- Ga$_2$O$_3$ (amorphous), Ga atom (neighbours O at 1.91, 1.91, 1.93, 1.94 and 2.21 Å; nearest metal Ga at 2.96 Å; 3.76 Å from the defect) at an O vacancy (charge +1; the missing O was bonded to 3 Ga; nearest metals Ga at 1.6 Å, Ga at 1.9 Å, Ga at 2.3 Å, Ga at 3.0 Å and Ga at 3.7 Å): r²SCAN (remark: not checked against measurements; a learned potential made the glass; this method's Ga and In couplings were 30 to 70% too small in two measured radicals; the isotropic part lacks core polarization; this form is never the stable one in HSE06) isotropic ⁶⁹Ga hyperfine coupling 66.0 MHz, principal ⁶⁹Ga hyperfine value (smallest in size) 63.2 MHz, principal ⁶⁹Ga hyperfine value (middle in size) 63.4 MHz, principal ⁶⁹Ga hyperfine value (largest in size) 71.4 MHz
- amorphous InGaZnO$_4$ quenched at 3 K/ps, Ga atom (neighbours O at 1.82, 1.85 and 1.90 Å; nearest metal Ga at 3.11 Å; 1.86 Å from the defect) with the most spin in its sphere at an O vacancy (charge +1; the missing O was bonded to 1 Ga and 3 Zn; nearest metals Ga at 1.9 Å, Zn at 2.1 Å, Zn at 2.8 Å, Zn at 3.1 Å and Ga at 3.3 Å): r²SCAN (remark: not checked against measurements; a learned potential made the glass; it may ionize in a larger cell; this method's Ga and In couplings were 30 to 70% too small in two measured radicals; the isotropic part lacks core polarization; this form is never the stable one in HSE06) isotropic ⁶⁹Ga hyperfine coupling 2176 MHz, principal ⁶⁹Ga hyperfine value (smallest in size) 2104 MHz, principal ⁶⁹Ga hyperfine value (middle in size) 2105 MHz, principal ⁶⁹Ga hyperfine value (largest in size) 2319 MHz